Computed values

When triclinic KHSeO3 (P-1) is calculated with r²SCAN+D4, the volume is 14 Å³/atom.

When tetragonal Y4InS3 (I4/mmm) is calculated with HSEsol, the volume is 23 Å³/atom.

When monoclinic Ti6C3N2 (C2/m) is calculated with PBEsol, the volume is 11 Å³/atom.

We ran r²SCAN+SOC on tetragonal CsF2 (I4/mmm) and found that its volume is 21 Å³/atom.

When SnSi4C2Ge3 (Imm2) is calculated with r2SCAN, the volume is 17 Å³/atom.

We ran PET-OMAD-S (machine-learned potential) on monoclinic ordered Ag5Te2Se0.5S0.5 (C2) and found that its volume is 25 Å³/atom.

We ran PET-OMat-S (machine-learned potential) on Pd3PtZn2 (P4/mmm) and found that its volume is 15 Å³/atom.

When monoclinic W2Pt4Ni3 (C2/m) is calculated with PET-OMat-S (machine-learned potential), the volume is 14 Å³/atom.

We ran MACE-MPA-0 (machine-learned potential) on orthorhombic V2FeCoPtNi3 (Imm2) and found that its volume is 12 Å³/atom.

When trigonal ordered BaIn0.75Ga0.25Bi (P3m1) is calculated with PBEsol, the volume is 35 Å³/atom.

We ran r2SCAN on monoclinic In2GaBSb4 (Pm) and found that its volume is 29 Å³/atom.

When trigonal Cd3STe2 (P3m1) is calculated with Stillinger-Weber (force field), the volume is 31 Å³/atom.